PBEsol gives Fe substituting for Mn (Fe_{Mn}) in cubic Mn3Co8Si5 in Pm-3m (on 1 of 6 sublattice sites) (remark: doubtful: the average over energy may be far from the value at the Fermi level itself, and can even change the other way) a density of states within about 0.4 eV of the Fermi energy of 0.524 states/eV per atom and a degree of spin polarisation around E_F of -14.94 %.
PBEsol gives the orthorhombic Pd4Ag(010) surface in Immm (7.8 Å thick film) a density of states within about 0.2 eV of the Fermi energy of 1.733 states/eV per atom.
PBEsol predicts that a neutral vacant P site (Va_{P}) (site 1 of 2) in monoclinic ordered LaP0.8Sb0.2 in C2/m (30 atoms/cell) has a density of states within about 0.4 eV of the Fermi energy of 0.314 states/eV per atom.
OFR2 predicts that monoclinic CuAgSn2Zn2Mn2Se8 in C2 has a density of states within about 0.4 eV of the Fermi energy of 0.209 states/eV per atom, a degree of spin polarisation around E_F of -6.89 % and a highest spin moment of any atom of 4.098 Bohr magnetons.